Simulation summary

Formula & Symmetry & Case & Method & Result \\
\hline
trigonal RaAs2O6 & P-31m, no. 162 & - & PET-MAD-S 1.6 (machine-learned potential) & incompressibility 106 GPa \\
tetragonal sodium tantalum selenide Na3TaSe4 & I-42m, no. 121 & - & PBEsol & mh* (harmonic average over directions) 1.710 mₑ; polycrystalline shear modulus in the Voigt-Reuss-Hill approximation 3.74 GPa; Hill-averaged Young's modulus 10.56 GPa; elastic modulus C11 26.84 GPa; elastic modulus C12 17.49 GPa; elastic modulus C13 17.49 GPa \\
La3NiAg2 & P4/mmm & on the lattice of Y3NiAg2 & PBEsol & average distance from each atom to its closest neighbor 2.994 Å; average La-site bond length (first coordination sphere) 3.207 Å \\
hexagonal vanadium sulfide VS2 & P63mc, no. 186 & - & r²SCAN+D3(BJ) & magnetization M 0.33 Bohr magnetons per atom \\
hexagonal barium palladium oxide BaPdO3 & P63mc, no. 186 & - & PBE0 & computed lowest direct bandgap 4.265 eV \\
BaCu2O2 & I41/amd & - & r²SCAN+D4 & lowest q = 0 optical phonon frequency ν_opt (minus sign if imaginary) 49.23 1/cm; average high-frequency dielectric constant 5.581; directionally averaged long-wavelength refractive index 2.362 \\
rhombohedral calcium cadmium zinc telluride CaCd3ZnTe5 & R3m, no. 160 & - & r2SCAN & density ρ 5.062 g/cc; average distance from each atom to its closest neighbor 2.804 Å; unit-cell edge length a 4.609 Å; c-axis length 57.81 Å; mean distance between the calcium site and the 4 closest atoms 3.007 Å \\
trigonal GaSiSb & P-3m1, no. 164 & - & LDA & ΘD (elastic) 317.6 K \\